crystal & system & theory & remark & surface segregation energy from a substitutional site in bulk Ru, solute at its most stable site on either fracture surface (negative if bound) [eV] \\
\hline
F impurity at the (10-13) symmetric tilt boundary with [1-210] tilt axis in hexagonal close-packed Ru & solute coverage of one atom per 0.67 nm² & r²SCAN & not checked against measurements; the host has moments that may be an artifact & -5.50 \\